Computed values

alpha-Al2O3, H on the O site, charge state -2, 1 unpaired electron, off-center H, resembling a vacancy-interstitial pair; HSE06; 4th shortest H···Al contact distance among Al atoms adjacent to H or to its initial position 2.97 Å; longitudinal spring constant between hydrogen and its 4th nearest aluminum atom among the neighbors of its relaxed and initial positions 0.2 eV/Å²